orthorhombic TiNiRhPd (space group No. 47) | r2SCAN | site-projected magnetic moment of Ti -0.15 Bohr magnetons | site-projected magnetic moment of Ni 0.57 Bohr magnetons | site-projected magnetic moment of Rh 0.24 Bohr magnetons | site-projected magnetic moment of Pd 0.12 Bohr magnetons
orthorhombic Pb₂Mn₂O₅ (space group No. 62) | r2SCAN+U | conduction-band effective mass along b 0.28 m_e | electron effective mass along the a axis 3.2 m_e
tetragonal Cs₂RbPb₂Cl₇ (space group No. 139) | r2SCAN + SOC | valence-band spin splitting Δ_v 0.00 meV | valence-band spin-splitting constant 0.00 eV Å | spin-splitting energy ΔE (CB) 0.00 meV | spin-splitting strength α in the conduction band 0.00 eV Å
monoclinic Li₃CeCl₇ (space group No. 8) | HSE06 | computed bandgap 2.56 eV